First-principles data

r2SCAN+rVV10, harmonic predicts that Cu$_2$GeTe$_2$Se in Imm2, No. 44 has an RMS displacement of Ge along one axis at 298 K (r2SCAN+rVV10) of 0.106 Å.

r2SCAN+rVV10, harmonic predicts that Hf$_4$Be$_2$GeSiTe$_2$ in Pmm2, No. 25 (element: Ge) has an RMS displacement of Ge along one axis at 298 K (r2SCAN+rVV10) of 0.061 Å.

r2SCAN+rVV10, harmonic gives Zr$_2$BeGeTe in P$\bar{6}$m2, No. 187 (element: Ge) an RMS displacement of Ge along one axis at 298 K (r2SCAN+rVV10) of 0.065 Å.